Calculated properties

A sheet of Bi2BrI3Cl2 was studied in HSE06@PBE, where its calculated band gap E$_g$ equals 3.6 eV. Within GGA-PBEsol, indium replacing tin in SnSi$_2$O$_6$ (C2, No. 5) (sublattice concentration 1/4) is found to have a cell parameter a of 9.284 Å, a b of 4.874 Å, a lattice constant c of 5.703 Å, an average bond length at the dopant site (4 nearest neighbors) of 2.025 Å and a per-atom volume change ΔV/V$_0$ of 1.267 %. ordered In$_{0.4}$Al$_{0.6}$P (100) (Imm2, No. 44) (film thickness 4.0 Å) was studied in GGA-PBEsol, where its electron affinity χ equals 3.9 eV. Within r²SCAN, cubic strontium difluoride (110) (film thickness 6.1 Å) is found to have a calculated E$_g$ (direct) of 6.061 eV. Within HSE06@PBE, α-magnesium dihydride (100) (P4$_2$/mnm, No. 136) (film thickness 13.5 Å) is found to have a calculated E$_g$ (direct) of 4.812 eV. Within GGA-PBEsol, Sc3In2Ga3BAl3N12 (P3) is found to have a mean atomic volume of 12 Å³ per atom. Within rev-vdW-DF2, a two-dimensional structure of H$_2$NiO$_2$ (P-3m1, No. 164) (number of layers: 2) is found to have a z$_{max}$ − z$_{min}$ of the atomic positions of 8.447 Å and an average spacing between neighboring layers of 4.495 Å. LaFeSi (100) (P4/nmm, No. 129) (film thickness 16.2 Å) was studied in r²SCAN (remark: doubtful), where its near-Fermi-level density of states (DOS, window half-width ≈ 0.2 eV) equals 0.966 states/eV per atom. A two-dimensional structure of ordered Sn$_{0.5}$Ge$_{0.5}$S (Pmc2$_1$, No. 26) (number of layers: 3) was studied in rev-vdW-DF2 (remark: doubtful), where its ionization energy equals 5.2 eV. InBP$_2$ (11-20) (R3m, No. 160) (film thickness 7.3 Å) was studied in MACE-MPA-0 (machine-learned potential), where its surface energy σ equals 0.1 J m-2. Within r²SCAN, ordered Na$_2$Mo$_{0.5}$W$_{0.5}$O$_4$ (F-43m, No. 216) is found to have a calculated density of 4.437 g cm⁻³, an average nearest-neighbor distance of 1.950 Å, a cell parameter a of 9.078 Å, a mean nearest-neighbour (NN) distance of tungsten for a coordination number of 4 of 1.784 Å and a mean nearest-neighbour (NN) distance of molybdenum for a coordination number of 4 of 1.774 Å. Within GGA-PBEsol, ordered GaAs$_{0.5}$Sb$_{0.5}$ (R3m, No. 160) is found to have a cell parameter a of 4.168 Å, a lattice constant c of 40.82 Å, a calculated density of 5.455 g cm⁻³, an average nearest-neighbor distance of 2.514 Å and a closest atom–atom distance of 2.447 Å. Co$_5$Pt (001) (P2/m, No. 10) (film thickness 18.4 Å) was studied in GGA-PBEsol, where its magnetic moment per atom equals 1.5 Bohr magnetons per atom. Tin replacing aluminum (site 2 of 3) in CrAl$_3$O$_6$ (R3, No. 146) (sublattice concentration 1/12) was studied in GGA-PBE, where its cell parameter a equals 4.924 Å, its lattice constant c equals 13.42 Å, its average bond length at the dopant site (6 nearest neighbors) equals 2.078 Å and its per-atom volume change ΔV/V$_0$ equals 3.684 %. A (001) slab of ReTe$_2$ (rhenium ditelluride) (Pa-3, No. 205) (film thickness 6.5 Å) was studied in GGA-PBEsol, where its work function equals 4.0 eV. Within HSE, neutral germanium on the silicon site in SiGe$_5$ (I-4m2, No. 119) (periodic cell with 30 atoms) is found to have a calculated widest DOS gap near the Fermi level E$_F$ of 0.959 eV and a calculated gap between the highest occupied and lowest unoccupied levels of 0.959 eV.